Calculated properties

formula, space group, theory, remark, energy relative to the Imma phase [meV/atom]
cubic lanthanum aluminum oxide, Pm-3m, DFT-r2SCAN, doubtful: it includes the strain energy of another functional's geometry, 1.28
TiLaNO₂, Pmma, DFT-r2SCAN, doubtful: it includes the strain energy of another functional's geometry, -19.36
quartz (silicon dioxide), P3₂21, non-SCC DFTB (tight binding), -, -10.03
CdTiO3, Pnma, DFT-PBEsol, -, -10.57
cubic SrSnO3, Pm-3m, MACE-MPA-0 (machine-learned potential), -, 40.55